Simulation summary

aluminum oxide Al$_{2}$O$_{3}$ (C2/m), migration of the phosphorus interstitial, θ-phase, 1- charge state; HSE06 (remark: The lowest form's or the saddle's largest moves, in the smaller cell and then in HSE06, add up to over 0.8 Å, so HSE06's value is less sure); migration barrier (along [0 1 0]): 0.61 eV
HfO2 (P21/c), Ca migration by the interstitial mechanism, monoclinic, charge +2; HSE06; migration barrier (within the (-1 0 2) plane): 2.31 eV
strontium titanium oxide SrTiO$_{3}$ (I4/mcm), migration of the fluorine interstitial, tetragonal, 1- charge state; r²SCAN; migration barrier (within the (1 1 0) plane): 0.92 eV; upper bound on the migration barrier (in all three dimensions): 1.03 eV
gallium nitride GaN (P6$_{3}$mc), migration of the molybdenum interstitial, wurtzite, 2+ charge state, unpaired electrons: 2; HSE06; migration barrier (within the (0 0 1) plane): 1.48 eV
aluminum nitride AlN (P6$_{3}$mc), migration of the oxygen interstitial, wurtzite, 2- charge state; HSE06; migration barrier (within the (0 0 1) plane): 1.18 eV
Rb$_{2}$Bi$_{2}$(SeO$_{3}$)$_{3}$F$_{2}$ (Cm), migration of the fluorine interstitial, ion charge: -1, path: the easiest; HSE06 on a learned potential's paths; migration barrier: 0.35 eV
SiC, migration of the Sn$_{Si}$–V$_{Si}$ pair, 4H, neutral charge state, unpaired electrons: 2; r²SCAN (remark: this method missed its lab check); migration barrier (within the (0 0 1) plane): 5.75 eV
Sc2RuAu (P4/mmm), Sc migration by the interstitial mechanism, path: the easiest; r²SCAN on a learned potential's paths; migration barrier: 0.28 eV
yttrium oxide Y$_{2}$O$_{3}$, migration of the titanium interstitial, bixbyite, 2+ charge state, unpaired electrons: 2; RPA+ on r²SCAN's orbitals (remark: this method missed its lab check); migration barrier (in all three dimensions): 2.04 eV
zinc-blende boron arsenide (F-43m), vacancy-mediated Zn diffusion on the B sublattice, 4- charge state; r²SCAN (remark: The guest and the vacancy have formal charges of one sign, so they may repel, and be kept together only by the definition; In r2SCAN a form with the empty site further from the guest, or the host further rearranged, lies up to 0.2 eV below the lowest compact form; The r2SCAN search in 216 sites also met a path whose top is at only about 3.1 eV); migration barrier (in all three dimensions): 3.75 eV; top of the highest hop in which the guest moves: 1.47 eV
Si, Ru migration by the interstitial mechanism, diamond-cubic, charge 0, unpaired electrons: 2; r²SCAN (remark: By the program's test, r2SCAN's top is a crossing of two electronic states, and not a smooth saddle); migration barrier (in all three dimensions): 1.10 eV
tin oxide SnO$_{2}$ (P4$_{2}$/mnm), migration of the Cl$_{O}$–V$_{O}$ pair, rutile, 1+ charge state; r²SCAN (remark: The lowest form has the vacancy as far from the guest as the definition allows, so they may repel, and be kept together only by the definition); migration barrier (along [0 0 1]): 3.62 eV; top of the highest hop in which the guest moves: 2.29 eV; upper bound on the migration barrier (in all three dimensions): 3.68 eV
beryllium oxide BeO, migration of the nitrogen interstitial, wurtzite, 1- charge state; HSE06 (remark: this method missed its lab check); migration barrier (in all three dimensions): 1.89 eV
indium oxide In$_{2}$O$_{3}$ (Ia$\bar{3}$), migration of the sulfur interstitial, bixbyite, 2+ charge state; HSE06; migration barrier (in all three dimensions): 1.53 eV
zinc oxide ZnO, migration of the bromine interstitial, wurtzite, 1- charge state; r²SCAN (remark: this method missed its lab check); migration barrier (in all three dimensions): 0.95 eV
BN, migration of the zirconium interstitial, zinc-blende, 4+ charge state; CCSD(T) embedded in RPA+ (remark: In r2SCAN a form with the displaced host atom further from the guest, or the host further rearranged, lies up to 0.6 eV below the lowest compact form; this method missed its lab check); migration barrier (in all three dimensions): 3.85 eV
Dy-123 (DyBCO), vacancy-mediated O self-diffusion, path: the easiest; r²SCAN on a learned potential's paths; migration barrier: 0.63 eV
delafossite AgInO$_{2}$, migration of the silver vacancy, ion charge: 1, path: the easiest; r²SCAN on a learned potential's paths; migration barrier: 0.46 eV
lithium tantalum oxide LiTaO$_{3}$ (R3c), migration of the silicon interstitial, rhombohedral, 4+ charge state; HSE06; migration barrier (in all three dimensions): 2.39 eV
rhombohedral Sb$_{2}$Te$_{3}$ (R$\bar{3}$m), migration of the antimony vacancy, ion charge: 3, path: the easiest; HSE06 on a learned potential's paths; migration barrier: 1.18 eV
zinc sulfide ZnS (F$\bar{4}$3m), migration of the cobalt interstitial, zinc-blende, 2+ charge state, unpaired electrons: 3; r²SCAN; migration barrier (in all three dimensions): 0.67 eV
Si3N4, Be migration by the interstitial mechanism, β-phase, charge +2; CCSD(T) embedded in RPA+ (remark: this method missed its lab check); migration barrier (along [0 0 1]): 0.15 eV
GeO$_{2}$, migration of the Al$_{Ge}$–V$_{Ge}$ pair, rutile, 5- charge state; RPA+ on HSE06's orbitals (remark: The guest and the vacancy have formal charges of one sign, so they may repel, and be kept together only by the definition; this method missed its lab check); migration barrier (along [1 -1 0]): 2.69 eV
magnesium oxide MgO, migration of the arsenic interstitial, rock-salt, 1- charge state; HSE06 (remark: this method missed its lab check); migration barrier (in all three dimensions): 0.99 eV